DFT results

Calculations on a Se dopant on a P site (SeP) in Mg1 P1 Sr3 in #221 (1 in every 8 substituted) with r2SCAN yield a density of states within about 0.4 eV of the Fermi level of 0.808 states/eV per atom.
Calculations on the In2 Zn1 Zr3(110) surface in #123 (6.5 Å slab) with HISS (remark: doubtful: it includes the strain energy of another functional's geometry) yield a surface energy of 1.56 J/m2.
With TASK, we obtain for the B1 Bi1 S4 Sr1(110) surface in #12 (11.2 Å slab) a calculated smallest direct gap of 2.841 eV.
Calculations on Mg4 N8 Ta3 Ti1 in #166 with AM05 yield a density of states within about 0.4 eV of the Fermi level of 0.274 states/eV per atom.
Calculations on a neutral missing Ba atom (VBa) in As1 Ba2 in #225 (24 atoms/cell) with HISS yield a density of states within about 0.4 eV of the Fermi level of 0.528 states/eV per atom.
Calculations on a (010) slab of Co5 Fe1 (thickness ≈ 10 Å, Pt substituted for the outermost Co) with r2SCAN yield a work function of 5.08 eV.
With PBEsol, we obtain for neutral Sn on the S site (SnS) (next to 3 In and 1 Sn) in In4 Mn1 S8 Sn1 in #160 (28-site supercell, all Δμ = 0 relative to the elemental phases) (remark: not the ground state) a defect formation energy of 2.09 eV.
With DD-r²SCANH, we obtain for Cd3 Hg1 S4 in #215 a calculated widest gap near the Fermi level of 1.709 eV and a calculated gap between filled and empty levels of 1.709 eV.
With r2SCAN, we obtain for Ag2HgGeSOTe2 in P1 (remark: doubtful: it relaxed to a cell whose proportions differ from the given one's by over 8%) a transverse speed of sound in a polycrystal of 1.321 km/s and an elastic Debye temperature of 152.7 K.
Calculations on BeZn3Se2S2 in Cmm2 with PBEsol yield an energy of formation of -0.77 eV/atom.
Calculations on neutral Fe on the Rh site (FeRh) in Cr1 Fe4 Rh1 in #216 (24 atoms/cell) with PBEsol (remark: doubtful) yield a density of states within about 0.4 eV of the Fermi level of 1.036 states/eV per atom, a spin polarisation near the Fermi level of 2.60 %, a net spin moment of the cell of 22.8 μB and a largest spin moment on one atom of 2.671 μB.
Calculations on Mo3 Ta1 in #225 with HSE06 yield a calculated band gap of 0.00 eV.
With r²SCAN+rVV10, we obtain for a sheet of Hf5S8Se2 in C2/m (1 layer) an ionization energy of 6.42 eV.
Calculations on the (100) surface of MgZnO2 in P4/nmm (7.5 Å film) with r2SCAN yield an ionization energy of 4.61 eV.
With DSH, we obtain for Po2 Rb2 Zn1 in #72 a calculated widest gap near the Fermi level of 2.503 eV and a calculated gap between filled and empty levels of 2.503 eV.
Calculations on a C dopant on a N site (CN) (next to 3 Hf and 3 Zr) in Hf1 N4 Nb1 Zr2 in #166 (x_C = 25%) with HSE06 yield a density of states within about 0.4 eV of the Fermi level of 0.240 states/eV per atom.